At the PBE level, cubic perovskite LaAlO3 ((001) plane strained biaxially by +1.5%, remaining dimensions unchanged) shows a computed bandgap of 3.1 eV. In the lab, unstrained LaAlO3 (amorphous) shows a band gap of 5.6 eV.
According to PET-OMAD-S+D3(BJ) (machine-learned potential), orthorhombic In2ScN3 (space group Cmc2_1, No. 36) has a V/N of 15 Å^3/atom.
According to PBE, orthorhombic CaCl2 (space group Pnnm, No. 58) (ε_biax = -1.2% in the (010) plane) (remark: doubtful: the cell may not be fully relaxed; without LO-TO splitting) has an ω_max(Γ) of 242 cm⁻¹.
At the PET-OMat-S (machine-learned potential) level, cubic BeBi3PS4 (space group P-43m, No. 215) shows a frequency of the lowest Γ-point optical mode (negative values denote imaginary frequencies) of -153.4 cm⁻¹.
According to MS2, a 2D form of TiGeS2Se2 (at the lattice parameters of SnGeS2Se2) has a computed bandgap of 0.0 eV.
At the PBEsol level, lithium niobate-type ZnGeO3 (ε_biax = +2% in the (0001) plane) shows a length of lattice vector a of 5.135 Å, a unit-cell parameter c of 12.90 Å, a crystallographic density Dx of 6.291 g/cm3, an average nearest-neighbor distance of 1.920 Å, a shortest O–neighbor distance in the first coordination shell of 1.898 Å and a maximum distance from O to its first-shell neighbors of 2.005 Å.
At the PBEsol level, monoclinic In3P2As (space group Cc, No. 9) (-1% [001] uniaxial strain) shows a length of lattice vector a of 7.270 Å, a lattice parameter b of 12.66 Å, a unit-cell parameter c of 7.203 Å, a crystallographic density Dx of 5.100 g/cm3, an average nearest-neighbor distance of 2.554 Å and a shortest In–neighbor distance in the first coordination shell of 2.541 Å.
At the RPBE level, orthorhombic Na2TeO3 (space group Pma2, No. 28) (+1.5% [100] uniaxial strain) shows a CBM effective mass of 0.99 m₀.
According to PBEsol+SOC, RbI (space group Pm-3m) (on the lattice of CsI) (remark: doubtful) has an orientationally averaged effective hole mass (harmonic average) of 1.968 m₀.
According to PET-OMat-S (machine-learned potential), trigonal SnSi4C5 (space group P3m1, No. 156) has an E_form of 0.1 eV atom⁻¹.
According to PBE, monoclinic HfWO4 (space group P2_1, No. 4) (remark: without LO-TO splitting) has an ω_max(Γ) of 738 cm⁻¹.
According to HSE06@PBE, monoclinic KYHg2Cl8 (space group Cm, No. 8) (at the lattice parameters of KYCd2Cl8) has a computed bandgap of 3.1 eV.
According to PBE, Ta5Ge3 (space group I4/mcm) has a near-Fermi-level density of states (DOS, window half-width ≈ 0.4 eV) of 0.505 states/eV per atom.
According to PBEsol, a 2D form of SnSe (at the lattice parameters of GeSe) has an average nearest-neighbor distance of 2.721 Å, a distance between the outermost atomic planes of 3.402 Å and a ⟨dNN⟩ (Sn site, 5-fold coordination) of 2.870 Å.
According to vdW-DF, cubic LiIrIn2 (space group Fm-3m, No. 225) has a computed bandgap of 0.0 eV.
At the PBEsol level, BaCdC2O6 (space group R-3m) shows a bulk modulus K of 73 GPa.
At the LDA level, trigonal In3GaSe4 (space group P3m1, No. 156) (remark: doubtful: the gap is so narrow that the bands may be crossed or inverted) shows a computed bandgap of 0.1 eV.
According to MACE-MPA-0 (machine-learned potential), beta-PtAl has a V/N of 15 Å^3/atom.
At the r2SCAN level, tetragonal ScGaN2O8 (space group P-4, No. 81) shows a computed minimum vertical band gap of 4.520 eV.
At the r2SCAN level, monoclinic Ti5MoN6 (space group C2/m, No. 12) (-3.6% [001] uniaxial strain) shows a V/N of 9 Å^3/atom.
At the LDA level, hexagonal TiSiC2 (space group P6_3mc, No. 186) shows a V/N of 11 Å^3/atom.
At the PBEsol level, hexagonal WCoGe (space group P-62m, No. 189) shows a crystallographic density Dx of 13.29 g/cm3, an average nearest-neighbor distance of 2.398 Å, a length of lattice vector a of 5.993 Å, a unit-cell parameter c of 3.800 Å and a ⟨dNN⟩ (W site, 15-fold coordination) of 2.835 Å.
At the PBE level, rhombohedral ZrSn3S8 (space group R-3m, No. 166) (-1% [0001] uniaxial strain) shows an average Poisson strain of 0.193 %.
At the HSE06 level, monoclinic InGaAs2 (space group Cm, No. 8) (44% unlike-species pairs, Cm ordering) (remark: doubtful: it includes the strain energy of another functional's geometry) shows an energy measured from that of the Cm ordering with an unlike-pair fraction of 61% of 10.39 meV atom⁻¹.